DFT results

CsTlGe2Cl6 [R3] by r2SCAN+rVV10 → density 3.84 g/cm³, energy above competing phases 23 meV/atom, cohesive energy 3.24 eV/atom